Computed values

* AgCuSn2 (#99): r²SCAN (remark: doubtful: it includes the strain energy of another functional's geometry) E_form 0.18 eV per atom
* Cd4S3Te (Amm2), +1% biaxial strain in the (010) plane: PBE unit cell dimension a 4.362 Å, lattice parameter b 8.568 Å, lattice parameter c 12.32 Å, crystallographic density Dx 4.859 g/cm3, avg. NN distance rNN 2.614 Å, shortest S–X distance (X in the first shell) 2.561 Å